Crystal; Space group; Functional; Result
RbTl2CaCl5; Immm; r2SCAN+rVV10; "c-axis hole effective mass 0.41 mₑ; hole mass along the a-axis 2.8 mₑ; effective hole mass parallel to b 3.0 mₑ"
K2AgPu3O12; R-3m; r2SCAN+U; "absolute value of the spin moment μ_S at the Pu site (SOC included) 0.99 μ_B; net spin moment μ_S from a spin-orbit calculation 0.97 μB per formula unit"